Task: estimate the HSE result for a (11-20)-oriented surface of RhCoNiAl3 (space group P3m1, trigonal) (film thickness 6.1 Å) (remark: doubtful: it includes the strain energy of another functional's geometry).
Answer: γ_surf 1.95 J m-2

Task: estimate the GGA-PBEsol result for a (001)-oriented surface of MgPd2As (space group Cmcm, orthorhombic) (film thickness 10.8 Å).
Answer: workfunction 4.20 eV

Q: What does HSE give for the (100) surface of HfTiTa2Ge2 (space group I4mm) (3.8 Å film)?
A: The workfunction is 3.88 eV.

Task: estimate the TASK result for a neutral Cr vacancy in CrAg3S4 (space group I-42m) (32-atom cell) (remark: doubtful).
Answer: net spin magnetization integrated over the cell 0.917 μ_B

Q: What does PET-OMat-S (machine-learned potential) give for C substituting for P in Zr5P2S4 (space group R-3m) (1 in 6) (remark: doubtful: it includes the strain energy of another functional's geometry)?
A: The ΔE_sub is 0.94 eV.

Task: estimate the vdW-DF-cx result for a neutral Rh-on-Sc antisite in LaScRhSi2 (space group I-4m2) (25-atom cell).
Answer: average DOS within approximately ±0.4 eV of the Fermi level 0.445 states/eV per atom

Task: estimate the PBEsol+DMFT result for a freestanding sheet of Pd3NiSe8 (space group C2/m, monoclinic) (2 monolayers).
Answer: highest long-lived on-site d-electron moment in the paramagnetic (PM) phase 0.097 μ_B, instantaneous d-shell moment (maximum over sites) 1.101 μ_B and quasiparticle mass enhancement 1/Z 1.089

Q: What does GGA-PBEsol give for a thin film exposing the (010) face of Ba3IrO6 (ca. 12 Å thick, in the ordered crystal's own setting, outermost O sites occupied by Se)?
A: The magnetic moment is 0.20 μB per atom.